Calculated properties

Calculations on lead/AlGaAs₂ (110) with r2SCAN with HSE06 band edges (remark: this method failed a lab check: a barrier's change between two contacts on one III–V crystal; this method failed a lab check: a barrier's change between two nitrides or other such compounds on Si or Ge) yield a φ_Bn of 1.16 eV and a φ_Bp of 0.575 eV. Calculations on erbium antimonide/gallium arsenide (100) with r2SCAN yield an interface energy of 0.451 J m⁻². Calculations on hexagonal PtSn (101̄0) on an orthorhombic calcium zirconate (100) substrate with r2SCAN+rVV10 yield a smallest cross-interface atomic separation of 2.09 angstrom and a dipole potential step across the interface of 1.04 eV. Calculations on zinc-blende GaAs in F-43m with HSE06 with spin-orbit coupling where it matters, averaged at 300 K, over all directions yield an average hole effective mass (HSE06) of 0.38 m_e. Measurements on it find a hole mass of 0.5 m_e (averaged). With r2SCAN, we obtain for palladium/gallium antimonide (110) an interface energy of -2.21 J m⁻². Calculations on a tetragonal Cu₂CdSiTe₄ (110)/hexagonal tungsten diselenide (0001) heterostructure with r2SCAN+rVV10 with HSE06 band edges yield a valence band offset ΔE_v (positive if lower in the substrate) of 0.372 eV and a conduction band offset ΔE_c (positive if lower in the substrate) of 0.0963 eV. Calculations on cubic carbon (111) on a trigonal lanthanum oxide (0001) substrate with r2SCAN+rVV10 yield a smallest cross-interface atomic separation of 1.46 angstrom. Calculations on pyrochlore bismuth ruthenate (110) on a cubic Cu₃Au (110) substrate, fit 2 with r2SCAN+rVV10 yield a work of separation of 1.81 J m⁻², a smallest cross-interface atomic separation of 1.89 angstrom and a contact potential of 0.358 eV. With r2SCAN+rVV10 with HSE06 band edges, we obtain for a tetragonal magnesium hydride (100)/cubic silicon (110) heterostructure, fit 2 a valence band offset ΔE_v (positive if lower in the substrate) of -2.92 eV and a conduction band offset ΔE_c (positive if lower in the substrate) of 0.847 eV. With r2SCAN+rVV10 with HSE06 band edges, we obtain for R-3m Sr2NBr(10-14) on Fd-3m Ge(110) a valence band offset ΔE_v (positive if lower in the substrate) of -1.80 eV and a conduction band offset ΔE_c (positive if lower in the substrate) of 0.411 eV. With r2SCAN+rVV10 with HSE06 band edges, we obtain for a film of tetragonal copper dialuminide (110) on tetragonal zirconia (001) (remark: this method failed a lab check: a barrier's change between two metals on one substrate) a φ_Bn of 0.668 eV and a φ_Bp of 5.02 eV. Calculations on tetragonal Ag₂AlGaS₄ in I4̄, No. 82 with HSEsol yield a calculated energy band gap of 2.64 eV.